Calculated properties

| Crystal | Symmetry | System | Method | Remark | net spin magnetic moment per cell [μ_B] | max. atomic spin moment ms [μ_B] |
|---|---|---|---|---|---|---|
| ordered Sn0.375Si0.625 | Pm | erbium-for-tin substitution (site 1 of 3), 1 of 12 replaced | DFT (PBEsol) | doubtful | 2.688 | 2.479 |